{"formula": "CdTe (F-43m) at a substitutional In doping level of 2.3×10²⁰ cm⁻³ (Cd-site dopant fraction x = 1.56%)", "case": "periodic dopants (q = 0), undoped r2SCAN+rVV10 cell", "xc": "DFT (r2SCAN)", "remark": "the same calculation in HSE06 missed its lab check", "change from spin-orbit coupling in the optical effective mass (undoped host with as many electrons in rigid bands) [%]": 1}
{"formula": "Si(100)-(2×1) with two Cl atoms per dimer, one at each end", "case": "surface Cl atom (bonded to Si of the adsorbate; 1.7 Å above the adsorbate-free surface's top heavy atom) beside reacted SiF2 (turned into ClF2Si (with Cl from the slab, on Si)), adsorption density 0.85 nm⁻²", "xc": "HSE06 ΔSCF on r2SCAN+rVV10 geometries", "remark": "its lab check passed, but had no case like this; other products may be lower", "core-level Cl 2p3/2 binding energy (from the vacuum level of the adsorbate-free surface, calibrated to one measured line) [eV]": 205.35}
{"formula": "SrO-terminated tetragonal SrTiO₃(001), hydroxylated and reconstructed, with bridging OH (two Sr each) and lattice OH, and Cl in place of 6.6 OH per nm²", "case": "simulation cell with a 1.21 nm² cross-section parallel to the surface", "xc": "r2SCAN+rVV10", "remark": "a rebuilt layer, which a real surface needn't reach", "mean Bader charge before the modification (lifted surface Sr bonded to 4 Cl of the added atoms) [e]": 1.63, "mean Bader charge after the modification (lifted surface Sr bonded to 4 Cl of the added atoms) [e]": 1.64, "mean length of the intact back bonds to O before the modification (lifted surface Sr bonded to 4 Cl of the added atoms) [Å]": 2.569, "mean length of the intact back bonds to O after the modification (lifted surface Sr bonded to 4 Cl of the added atoms) [Å]": 2.539}
{"formula": "substitutional S at one Se site next to a vacant Se site in the same Se plane of freestanding single-layer 2H-WSe₂", "xc": "hybrid DFT (HSE06)", "remark": "such values missed their lab check", "transition level above valence band (0/-1) [eV]": 1.69, "transition level below conduction band (0/-1) [eV]": 0.39, "transition level relative to the vacuum level (0/-1) [eV]": -3.78}
{"formula": "θ-aluminum oxide", "sg": "C2/m, no. 12", "case": "Pd interstitial, lowest-energy state along the hop path", "xc": "DFT (r2SCAN)", "remark": "a rival form or path lies close; not checked against measurements", "lowest principal value of the elastic dipole (positive if it expands the crystal) (charge +2, Fermi level at the valence band top) [eV]": 2.4, "middle principal value of the elastic dipole (positive if it expands the crystal) (charge +2, Fermi level at the valence band top) [eV]": 20.3, "highest principal value of the elastic dipole (positive if it expands the crystal) (charge +2, Fermi level at the valence band top) [eV]": 35.9}
{"formula": "orthorhombic HfO2(100) on amorphous SiO2", "case": "O atom (bonded to 1 H at 0.96 Å, 1 Si at 1.67 Å and 1 Hf at 2.30 Å; bonded to the added H; 0.9 Å into the amorphous SiO2 from the interface) at interstitial H (charge +1; 1.4 Å into the amorphous SiO2 from the interface) in a stack", "xc": "PBEsol ΔSCF on HSE06 geometries", "remark": "atoms' shifts narrowly missed their lab check; one small model of the interface; includes this model's interface dipole", "core-level O 1s binding-energy shift (relative to the mean line inside the orthorhombic HfO2 without the defect) [eV]": 2.85, "initial-state part of the O 1s shift (relative to the mean line inside the orthorhombic HfO2 without the defect) [eV]": 1.44, "final-state (screening) part of the O 1s shift (relative to the mean line inside the orthorhombic HfO2 without the defect) [eV]": 1.41}
{"formula": "NH₂- and NH-covered beta-phase Si₃N₄(0001) (6.0 and 6.0 per nm², respectively)", "case": "Si atom (in Cl4Si2; bonded to Cl and Si, and to N of the surface) of the adsorbed product of the step N-Si(SiCl3)Cl2* + H → N-Si(SiCl3)Cl* + HCl (earlier: Si2Cl6 binds at N-H and loses Cl as HCl; SiCl3 = trichlorosilyl), adsorption density 0.67 nm⁻²", "xc": "r2SCAN ΔSCF on r2SCAN+rVV10 geometries", "remark": "not checked against measurements; the product may have lower forms", "initial-state part of the Si 2p3/2 shift (relative to Si bonded to 3 Cl and Si in gaseous Si2Cl6) [eV]": -2.43}
{"formula": "SiH4 adsorbed on Si-terminated PtSi(011) (axes b < a < c) precovered with 5.1 F per nm²", "case": "1.58 nm² cell", "xc": "optB88-vdW//rev-vdW-DF2", "remark": "the same calculation in rev-vdW-DF2 missed its lab check on clean surfaces; it may split as it lands", "adsorption energy (negative if bound) [eV]": -0.30, "change in adsorption energy from the clean surface (positive if weaker) [eV]": -0.02}
{"formula": "a shorted capacitor of polar (Pca21) Hf0.5Zr0.5O2 (111) between Rh(111) electrodes", "case": "6 cation planes thick, ordered alloy, fcc Rh strained to fit the film, abrupt single-domain model, polarization counted from cubic fluorite, with 1/2 O removed and 1/2 N added for each outermost cation at its top interface, polarized toward the top interface", "xc": "r2SCAN+rVV10", "remark": "not checked against measurements", "out-of-plane electric field in the film (negative if it opposes the polarization) [MV/cm]": -1.9}
{"formula": "the gas-phase dissociative ionization e⁻ + PMe2Ph → PMePh⁺ + CH3 + 2 e⁻", "xc": "CCSD(T)//ωB97X-D3(BJ)", "remark": "not checked against measurements", "thermochemical threshold energy at 0 K [eV]": 10.18}
{"formula": "an O vacancy with added F near the interface of amorphous HfO2 on monolayer WS2", "case": "1.1 Å into the amorphous HfO2 from interface 1", "xc": "r2SCAN+rVV10", "remark": "one site in one model; not checked against measurements", "binding energy (positive if bound) relative to a free F atom (charge +1 before and after) [eV]": 7.28}
{"formula": "the reaction Si3H8* → SiH3SiH2SiH2* + H* on Ru/Si-terminated CsCl-type RuSi(110) precovered with 12.3 O per nm²", "case": "0.97 nm² cell", "xc": "harmonic transition-state theory on r2SCAN+rVV10//rev-vdW-DF2", "remark": "the same calculation in rev-vdW-DF2 missed its lab check on clean surfaces' barriers; the surface itself rearranges; the layer rearranges into a lower form than its reference; an adsorbed state may be short-lived; it may split as it lands; the layer has a lower arrangement that the search missed; counts from the reactant's rearranged layer; the search may have missed a lower arrangement of the layer; may include a further rebuilding of the surface", "log10 of the forward rate constant in s⁻¹ (200 °C)": 4.2, "log10 of the forward rate constant in s⁻¹ (300 °C)": 5.5, "log10 of the forward rate constant in s⁻¹ (400 °C)": 6.4}
{"formula": "hydrogen interstitial defect in amorphous In-Si-Zn oxide of metal composition In:Si:Zn = 3:1:2", "case": "site mean", "xc": "HISS", "remark": "a learned potential made the glass; not checked against measurements", "lowest single-hop barrier (charge +1, the proton moves to another O) [eV]": 0.77}
{"formula": "baddeleyite-type hafnia", "case": "complex formed by Nb incorporated on the Hf sublattice and Si incorporated on the Hf sublattice, M_tot = 2 μ_B at q = -1, M_tot = 1 μ_B at q = -2, metastable state at q = -2", "xc": "hybrid DFT (HSE06)", "transition level above valence band (-1/-2) [eV]": 5.45, "transition level below conduction band (-1/-2) [eV]": 0.27}
{"formula": "oxygen vacancy near the interface between amorphous Al₂O₃ and ZnO(11-20)", "case": "interface 2, 3.5 Å into a-Al₂O₃, site CN = 3 (Al), εF at VBM of ZnO, μ set by the O₂ molecule", "xc": "HISS", "remark": "one site in one model; not converged with the cell's size; not checked against measurements", "formation energy (charge +1) [eV]": 3.01}
{"formula": "bare tungsten (110) substrate", "case": "band of the antisymmetric Mo-Cl stretch of Cl bonded to Mo and W (one mode per cell) at the reacting site after the step MoCl5 → MoCl4* + Cl*, cell covering 1.1 square nanometres", "xc": "DFT-PBEsol", "remark": "not checked against measurements; the product may have lower forms", "infrared intensity (per cell, field normal to the surface) [km/mol]": 0.0}
{"formula": "C_3≡Si• defect near the interface of SiO₂ on the polar faces of 4H-SiC", "case": "0.8 Å into the 4H-SiC from interface 1, the Si face, (0001), of 4H-SiC against SiO2, total charge 0, reaction: Si• + H2S → Si-SH + H", "xc": "RPBE", "remark": "one path at one site in one model; more than one step, with one saddle converged; not checked against measurements", "forward barrier [eV]": 1.72}
{"formula": "4H-silicon carbide", "sg": "P6₃mc, no. 186", "case": "complex formed by Si on the C site and vanadium incorporated on the Si sublattice, 4H polytype, charge +3, Cs symmetry, local vibrational mode: the highest of 4, mainly a stretch of C-Si", "xc": "DFT (r2SCAN)", "remark": "may lie within the host's longitudinal optical band", "share of the mode's kinetic energy (on a C 1.76 Å from the defect's Si)": 0.60, "share of the mode's kinetic energy (on the defect's Si)": 0.23, "angle of the motion from the c axis (for the defect's Si) [degrees]": 74}
{"formula": "Ti₅Si₃ (pentatitanium trisilicide)", "sg": "P6₃/mcm, no. 193", "case": "vacancy-assisted vanadium migration, on the Ti sublattice, in a pair with one Ti vacancy", "xc": "DFT (r2SCAN)", "magnetic moment of V (at the transition state) [μB]": 0, "relaxation volume (at the transition state) [Å³]": -1.5, "shortest V-Ti distance (at the transition state) [Å]": 2.52, "shortest V-Si distance (at the transition state) [Å]": 2.54}
{"formula": "hydroxylated anatase TiO₂ (001) facet with 4.7 singly coordinated OH groups per nm²", "case": "F atom (bonded to Xe; accepting an H bond from O) of intact adsorbed XeF2, adsorption density 0.78 nm⁻²", "xc": "r2SCAN on r2SCAN+rVV10 geometries", "remark": "the real surface's full reconstruction is left out; at best metastable, as a reacted form is lower; less sure, as electrons probably drifted into a level that the hole pulls down", "Bader charge of F (with the core hole, counting its charge) [e]": 0.02, "adsorbate's gain of Bader electrons with the core hole (which overstates the charge transfer)": 0.29}
{"formula": "Rh(CH2CHCH2)(CO)2 adsorbed on Al/Rh-terminated RhAl(110) precovered with 4.0 Al(CH3) per nm²", "case": "1.01 nm² cell", "xc": "optB88-vdW//rev-vdW-DF2", "remark": "the same calculation in rev-vdW-DF2 missed its lab check on clean surfaces; an adsorbed state may be short-lived", "adsorption energy (negative if bound) [eV]": -2.50, "change in adsorption energy from the clean surface (positive if weaker) [eV]": 0.39}
{"formula": "Gd substituting for Hf paired with an O vacancy at the 180° domain wall on (100) in polar orthorhombic (Pca2₁) HfO₂", "case": "tetragonal pattern reversed, polar layers in register, charge +1, defect at (0, 0, 0) and (0.25, -0.25, 0.25) in the non-polar parent cell, 3-fold O site, one defect per 51 Å² of wall", "xc": "PBEsol on r2SCAN+rVV10 geometries", "remark": "not checked against measurements; uncorrected for its images' field, which can attract the wall", "size of its energy difference between the two domains [eV]": 0.015}
{"formula": "single Cu atom on free-standing monolayer 1H-WSe₂ with a single W vacancy", "case": "at the highest point of the minimum-energy path through the sheet", "xc": "r2SCAN+rVV10", "remark": "the spin state depends on the k-mesh", "Hirshfeld moment of Cu [μB]": 0.37, "net spin moment [μB]": 3}
{"formula": "amorphous InGaZnO4", "case": "reaction Ga-O + NH3 → Ga-NH2 + H-O of one molecule with one Ga-O bond, at one 1.91 Å bond picked for a low transition state, with the attacked Ga bonded to 5 O, and the leaving O to 2 Ga and 1 In at angles of 104° and 105° to the bond", "xc": "r2SCAN on r2SCAN+rVV10 geometries", "remark": "not checked against measurements; a learned potential made the glass; other bonds change too; the search is unsure in glasses with a metal", "energy of the molecule beside the bond before it reacts (relative to the free gas and the empty glass) [eV]": -0.52}